At the transition-state theory on r2SCAN+rVV10 level, the reaction Ru(PhEt)(Et-chd) → Ru(PhEt)* + Et-chd (Ru(PhEt)(Et-chd) = (1-ethyl-1,4-cyclohexadiene)(ethylbenzene)ruthenium) at a full inhibitor layer of butanal (bound by butanal → C4H8O*; 0.9 per nm²) on amorphous Si3N4 with 4.3 NH2 and 4.3 NH per nm² (1.16 nm² cell, gas at 10 Pa) (remark: not checked against measurements; from a constrained structure, not a true saddle; its edge-sharing tetrahedra may be unusually reactive; one patch of a glass that a learned potential made; the slab has a lower form; with estimated vibrations) shows an Arrhenius activation energy Ea with the adsorbed state as initial state, T = 250 °C of 1.75 eV, a log10 of the prefactor of the reaction from the adsorbed state in s⁻¹ at 250 °C of 16.0, a log10[k(250 °C)/s⁻¹] for the adsorbed precursor state reacting of -0.9 and a log10 of the reaction probability at 250 °C of -17.5.
According to transition-state theory on optB88-vdW//r2SCAN+rVV10, the reaction O-H* + Mo(NtBu)2(NMe2)2 → O-Mo(NtBu)2(NMe2)* + HNMe2 (Mo(NtBu)2(NMe2)2 = bis(tert-butylimido)bis(dimethylamido)molybdenum) on methylated amorphous SiO2 with 2.8 × 10¹⁴ Si-CH3/cm² and 1.4 × 10¹⁴ OH/cm² (SiOCH model) (at a gas pressure of 10 Pa, in a 1.45 nm² simulation cell) (remark: r2SCAN+rVV10 missed its lab check on sticking probabilities; one patch of a glass that a learned potential made; the slab may have a lower form) has an Arrhenius activation energy Ea with the adsorbed state as initial state, T = 250 °C of 0.16 eV, a log10[k(250 °C)/s⁻¹] for the adsorbed precursor state reacting of 10.9, a log10(k_rev/s⁻¹) at 250 °C of 6.1 and a log10 of the reaction probability at 250 °C of 0.0.
According to transition-state theory on r2SCAN+rVV10, the reaction Hacac → acac* + H* (by O-H scission; Hacac = acetylacetone (enol)) on clean (111) facet of Cu (at a gas pressure of 10 Pa, in a 0.88 nm² simulation cell) (remark: this method missed its lab check on sticking probabilities) has an Arrhenius activation energy Ea with the adsorbed state as initial state, T = 250 °C of 0.82 eV, a log10 of the prefactor of the reaction from the adsorbed state in s⁻¹ at 250 °C of 12.7, a log10[k(250 °C)/s⁻¹] for the adsorbed precursor state reacting of 4.8, a log10(k_rev/s⁻¹) at 250 °C of 2.6 and a log10 of the reaction probability at 250 °C of -4.7.
According to transition-state theory on r2SCAN+rVV10, the reaction [C4H7O]* + Hf(MeCp)2Me(OMe) → Me* + [C4H7O]Hf(MeCp)2(OMe)* (Hf(MeCp)2Me(OMe) = methoxo(methyl)bis(methylcyclopentadienyl)hafnium) at a full inhibitor layer of butanal (bound by butanal → C4H7O* + ½ H2; 3.8 per nm²) on clean (0001) facet of Ru (at a gas pressure of 10 Pa, in a 1.57 nm² simulation cell) (remark: not checked against measurements; an unconfirmed saddle; with estimated vibrations) has an Arrhenius activation energy Ea with the adsorbed state as initial state, T = 250 °C of 1.36 eV, a log10 of the prefactor of the reaction from the adsorbed state in s⁻¹ at 250 °C of 10.5, a log10[k(250 °C)/s⁻¹] for the adsorbed precursor state reacting of -2.6 and a log10(forward TOF / s⁻¹) at 250 °C, without the back reaction of -10.2.
According to transition-state theory on rev-vdW-DF2//r2SCAN+rVV10, the reaction C4H9S* + H2 → BuSH + H* at a full inhibitor layer of butanethiol (bound by BuSH + OH* → C4H9S* + H2O; 2.7 per nm²) on amorphous TiO2 with 4.1 OH/nm² (at a gas pressure of 10 Pa, in a 1.46 nm² simulation cell) (remark: r2SCAN+rVV10 missed its lab check on layers' densities and losses; one patch of a glass that a learned potential made) has an Arrhenius activation energy Ea with the adsorbed state as initial state, T = 250 °C of 0.95 eV, a log10[k(250 °C)/s⁻¹] for the adsorbed precursor state reacting of 0.8, a log10(k_rev/s⁻¹) at 250 °C of 11.6, an Arrhenius activation energy for product desorption into the gas phase at 250 °C of 0.84 eV, a log10(k_des/s⁻¹) of the gaseous product at 250 °C of 9.6 and a log10 of the reaction probability at 250 °C of -13.8.
According to transition-state theory on rev-vdW-DF2//r2SCAN+rVV10, the reaction MoCl5 → MoCl4* + Cl* at a full inhibitor layer of 1-hexene (bound by BuCHCH2 → C6H11* + ½ H2; 3.4 per nm²), less one molecule per cell, on clean (110) facet of W (at a gas pressure of 10 Pa, in a 1.48 nm² simulation cell) (remark: not checked against measurements; an unconfirmed saddle; the inhibitors move aside, over an unknown barrier; with estimated vibrations) has an Arrhenius activation energy Ea with the adsorbed state as initial state, T = 400 °C of 0.16 eV, a log10[k(400 °C)/s⁻¹] for the adsorbed precursor state reacting of 12.0, a log10(k_rev/s⁻¹) at 400 °C of 11.2 and a log10(forward TOF / s⁻¹) at 400 °C, without the back reaction of 4.1.
At the transition-state theory on ωB97M-V//r2SCAN+rVV10 level, the reaction [C6H13S]* + HfCp(NMe2)3 → NMe2* + [C6H13S]Hf(C5H5)(NMe2)2 (HfCp(NMe2)3 = (cyclopentadienyl)tris(dimethylamido)hafnium) at a full inhibitor layer of hexanethiol (bound by HexSH + OH* → C6H13S* + H2O; 4.2 per nm²) on amorphous HfO2 with 6.7 OH/nm² (at a gas pressure of 10 Pa, in a 1.19 nm² simulation cell) (remark: not checked against measurements; a higher saddle may lie on the way; from a constrained structure, not a true saddle; one patch of a glass that a learned potential made; with estimated vibrations) shows an Arrhenius activation energy Ea with the adsorbed state as initial state, T = 250 °C of 2.62 eV, a log10[k(250 °C)/s⁻¹] for the adsorbed precursor state reacting of -17.1 and a log10 of the reaction probability at 250 °C of -29.5.
At the transition-state theory on HSE06-D3(BJ)//r2SCAN+rVV10 level, the reaction [C4H9O3P]H* + Ru(EtCp)2 → [C4H9O3P]Ru(EtCp)* + EtCpH (Ru(EtCp)2 = bis(ethylcyclopentadienyl)ruthenium) at a full inhibitor layer of butylphosphonic acid (bound by BuPO3H2 + OH* → PC4H10O3* + H2O; 5.4 per nm²) on amorphous Al2O3 with 7.2 OH/nm² (at a gas pressure of 10 Pa, in a 1.11 nm² simulation cell) (remark: not checked against measurements; an unconfirmed saddle; one patch of a glass that a learned potential made; the reference layer relaxed to a lower form; the slab has a lower form; with estimated vibrations) shows an Arrhenius activation energy Ea with the adsorbed state as initial state, T = 250 °C of 4.01 eV, a log10[k(250 °C)/s⁻¹] for the adsorbed precursor state reacting of -26.7, a log10(k_rev/s⁻¹) at 250 °C of 7.9 and a log10 of the reaction probability at 250 °C of -39.0.
At the transition-state theory on r2SCAN+rVV10 level, the reaction Ru(PhEt)(Et-chd·H)* + H2 → Ru(Et-chd·H)(H2)* + PhEt on Cu2O(100) with 5.6 bridging OH per nm² (a model of copper's native oxide), carrying the product of O-H* + Ru(PhEt)(Et-chd) → O-Ru(PhEt)(Et-chd·H)* (1.43 nm² cell, gas at 10 Pa) (remark: not checked against measurements; a lower path may exist; from a constrained structure, not a true saddle; with estimated vibrations) shows an Arrhenius activation energy Ea with the adsorbed state as initial state, T = 250 °C of 0.94 eV, a log10 of the prefactor of the reaction from the adsorbed state in s⁻¹ at 250 °C of 11.4, a log10[k(250 °C)/s⁻¹] for the adsorbed precursor state reacting of 2.3 and a log10 of the reaction probability at 250 °C of -9.9.
According to transition-state theory on rev-vdW-DF2//r2SCAN+rVV10, the reaction O-H* + Hf(NMe2)4 → O-Hf(NMe2)3* + HNMe2 (Hf(NMe2)4 = tetrakis(dimethylamido)hafnium) at a full inhibitor layer of (dimethylamino)trimethylsilane (bound by SiMe3(NMe2) + H* → SiC3H9* + C2H7N; 3.4 per nm²) on amorphous InGaZnO4 with 6.9 OH per nm² (1.16 nm² cell, gas at 10 Pa) (remark: not checked against measurements; a surface atom is drawn up, over an unknown barrier; an unconfirmed saddle; one patch of a glass that a learned potential made; the slab has a lower form; with estimated vibrations) has an Arrhenius activation energy Ea with the adsorbed state as initial state, T = 250 °C of 2.61 eV, a log10[k(250 °C)/s⁻¹] for the adsorbed precursor state reacting of -15.6, a log10(k_rev/s⁻¹) at 250 °C of 4.6 and a log10 of the reaction probability at 250 °C of -30.4.
At the transition-state theory on r2SCAN+rVV10 level, the reaction acetone → C3H5O* + H* (by C-H scission) on clean (110) facet of Mo (at a gas pressure of 10 Pa, in a 1.12 nm² simulation cell) (remark: this method missed its lab check on sticking probabilities; the adsorbed molecule has a nearly broken bond) shows an Arrhenius activation energy Ea with the adsorbed state as initial state, T = 250 °C of 0.30 eV, a log10 of the prefactor of the reaction from the adsorbed state in s⁻¹ at 250 °C of 12.8 and a log10[k(250 °C)/s⁻¹] for the adsorbed precursor state reacting of 9.9.
At the transition-state theory on r2SCAN+rVV10 level, the reaction [C6H13S]* + MoO2Cl2 → Cl* + [C6H13S]MoO2Cl at a full inhibitor layer of hexanethiol (bound by HexSH → C6H13S* + ½ H2; 5.6 per nm²), less one molecule per cell, on bare TiN(100) slab (at a gas pressure of 10 Pa, in a 1.78 nm² simulation cell) (remark: not checked against measurements; a lower path may exist; from a constrained structure, not a true saddle; its electronic state is in doubt; the top may be a constrained point on the way into the layer; with estimated vibrations) shows an Arrhenius activation energy Ea with the adsorbed state as initial state, T = 400 °C of 3.19 eV, a log10 of the prefactor of the reaction from the adsorbed state in s⁻¹ at 400 °C of 14.8, a log10[k(400 °C)/s⁻¹] for the adsorbed precursor state reacting of -9.0, a log10(k_rev/s⁻¹) at 400 °C of 7.5 and a log10 of the reaction probability at 400 °C of -3.4.
At the transition-state theory on rev-vdW-DF2//r2SCAN+rVV10 level, the reaction O-H* + Hf(NMe2)4 → O-Hf(NMe2)3* + HNMe2 (Hf(NMe2)4 = tetrakis(dimethylamido)hafnium) on disordered RuO2/Ru(0001) with 3.8 OH nm⁻², a stand-in for ruthenium's native oxide (at a gas pressure of 10 Pa, in a 1.57 nm² simulation cell) (remark: this method missed its lab check on sticking probabilities; a structure isn't fully relaxed; includes a change of the surface's moments; includes a rearrangement of the surface; its electronic state is in doubt; one patch of a glass that a learned potential made) shows an Arrhenius activation energy Ea with the adsorbed state as initial state, T = 250 °C of 0.21 eV and a log10[k(250 °C)/s⁻¹] for the adsorbed precursor state reacting of 11.5.